Relaxed structures from a DFT study of the reaction Ti(N(CH3)2)2Cl2* → Ti(CH3NCH2)(N(CH3)2)Cl2* + H* on Si-terminated C54-TiSi2(111) precovered with 8.8 Cl per nm²

They can include metastable forms and reference structures, such as a clean host or a free molecule. Learned potentials proposed many of the starting structures, and made any amorphous part.

A slab (Cl12Si48Ti24), relaxed in rev-vdW-DF2 with the first 30 atoms held:
84
Lattice="11.8869 0 0 -3.2621 11.4608 0 0 0 27.5" pbc="T T F"
Si 0.07 2.651 6
Si 6.014 2.651 6
Si 2.945 6.471 6
Si 8.889 6.471 6
Si -0.123 10.292 6
Si 5.82 10.292 6
Si 3.042 1.896 6.934
Si 8.986 1.896 6.934
Si -0.026 5.716 6.934
Si 5.917 5.716 6.934
Si 2.849 9.536 6.934
Si 8.792 9.536 6.934
Ti 5.072 0.384 7.256
Ti 11.016 0.384 7.256
Ti 2.004 4.204 7.256
Ti 7.947 4.204 7.256
Ti -1.065 8.024 7.256
Ti 4.879 8.024 7.256
Ti -0.968 3.448 8.19
Ti 4.975 3.448 8.19
Ti 1.907 7.269 8.19
Ti 7.85 7.269 8.19
Ti -1.162 11.089 8.19
Ti 4.782 11.089 8.19
Si 1.062 1.936 8.512
Si 7.005 1.936 8.512
Si 3.937 5.757 8.512
Si 9.88 5.757 8.512
Si 0.868 9.577 8.512
Si 6.812 9.577 8.512
Si 6.883 5.041 9.433
Si 0.965 5.05 9.44
Si -2.134 8.844 9.434
Si 3.958 1.225 9.451
Si 9.925 1.211 9.469
Si 3.811 8.843 9.46
Si 2.932 3.508 9.712
Si 8.848 3.495 9.673
Si -0.15 7.244 9.712
Si 5.806 7.248 9.717
Si 2.677 11.113 9.724
Si 8.657 11.098 9.692
Si 0.071 2.711 10.538
Si 5.965 2.69 10.547
Si -0.273 10.331 10.591
Si 5.684 10.33 10.573
Si 2.898 6.513 10.733
Si 8.831 6.498 10.737
Ti 1.739 8.828 11.034
Ti 7.701 8.835 11.011
Ti -1.009 4.972 11.107
Ti 4.943 4.97 11.136
Ti 2.042 1.16 11.219
Ti 7.978 1.181 11.223
Ti 10.879 0.347 11.915
Ti 7.827 4.163 11.937
Ti -1.227 8.01 11.881
Ti 4.774 8.05 11.895
Ti 4.918 0.312 12.041
Si 4.019 2.734 12.034
Si 9.92 2.756 11.956
Ti 1.943 4.188 11.987
Si 0.857 6.56 12.076
Si 6.814 6.57 12.087
Si -2.27 10.283 12.082
Si 3.679 10.273 12.151
Si 0.255 2.5 12.917
Si 6.158 2.566 13.134
Si 0.26 9.541 13.205
Si 6.376 9.531 13.199
Cl 2.997 0.371 13.649
Cl 9.096 0.372 13.575
Si -1.513 5.39 13.576
Si 4.461 5.6 13.595
Cl 3.517 7.565 14.028
Cl 9.62 7.395 14.092
Cl 2.933 10.915 14.16
Cl 8.541 4.396 14.339
Cl 2.719 4.455 14.404
Cl 6.043 2.427 15.244
Cl 0.51 9.062 15.225
Cl 6.972 9.281 15.188
Cl -0.36 5.118 15.302
Cl 5.674 5.707 15.288
